Calculated properties

Mo2Re2S5Se3 (Cm), +3.6% biaxial strain in the (100) plane
functional: PBE+D3(BJ)
remark: doubtful
density of electronic states g(E) within roughly 0.4 eV on either side of the Fermi level: 0.526 states/eV per atom

La5NiPb3 (P63/mcm)
functional: GGA-PBE
cell volume per atom: 32 Å³ per atom